Calculated properties

When Ni₄Pt₃ [R3̄m] is calculated with r2SCAN, the mean atomic volume is 13.0 Å³ per atom.